First-principles data

* rubidium hexachloroplatinate (Rb2PtCl6) (Fm-3m, cubic), in the K2PtCl6 lattice: rev-vdW-DF2 computed band gap 1.51 eV
* ordered Ge0.25Si0.75O2 (C2/m, monoclinic), ε_[001] = +2%, uniaxial: HSE06@PBE computed band gap 6.17 eV
* Y2InGaS6 (P-6m2), at 16 GPa: HSE06@PBE computed band gap 1.69 eV
* MgCd3Zn4O8 (P3m1), +0.5% uniaxial strain along [0001]: DFT-PBE (remark: doubtful: the gap is so narrow that the bands may be crossed or inverted) computed band gap 0.03 eV
* ordered Hf0.5Ti0.5O2 (I-4m2, tetragonal): GW (G0W0@PBE) computed band gap 3.95 eV [experiment: Hf0.5Ti0.5O2 (orthorhombic, Pbcn): optical gap = 3.42 eV (nanostructure, nanocrystalline sputtered film, allowed indirect transition, optical transmission)]
* Sc3PO7 (R3m, rhombohedral): DFT-HSE06 computed band gap 6.67 eV
* ordered NiGe0.125Si0.875 (Cm, monoclinic), ε_biax = -1% in the (001) plane: DFT-PBEsol computed band gap 0.00 eV
* CoAu2In3 (P3m1, trigonal): DFT-r2SCAN computed band gap 0.00 eV